First-principles data

| Formula | Case | Theory | Remark | Reaction energy per molecule (from the uncoated surface and the gas, negative if favourable) [eV] |
|---|---|---|---|---|
| clean Al(111) | ordered monolayer of the alkyne C12H5F17 (R-C≡CH → RCC* + ½ H2, R = 1H,1H,2H,2H-perfluorodecyl), surface density 3.63 molecules per nm², 1 in each cell | BEEF-vdW on rev-vdW-DF2 geometries | not checked against measurements; a thicker slab binds a little more weakly | -1.22 |
| bare (10-10)-oriented GaN surface | ordered monolayer of the thiol C6H6S (R-SH → RS* + H*, R = phenyl, H* on a surface anion), surface density 4.06 molecules per nm², 2 in each cell | BEEF-vdW on rev-vdW-DF2 geometries | not checked against measurements | -2.63 |